{"formula": "MnSb2", "sg": "I4/mcm", "xc": "HSE06", "computed band gap [eV]": 0.00}